{"compound": "SrCaCoMoO₆", "space_group": "I4̄", "method": "DFT (LDA)", "remark": "doubtful: it includes the strain energy of another functional's geometry", "energy of mixing ΔE_mix (reference states: Sr₂CoMoO₆ and Ca₂CoMoO₆, both in space group I4/m) [meV/atom]": 3.997}